DFT results

* H-lanthanum borate (P21/m, no. 11), magnesium-for-lanthanum substitution: DD-RSH-CAM (remark: further charges may be stable) transition level above valence band (0/-1) 1.90 eV, transition level below conduction band (0/-1) 6.22 eV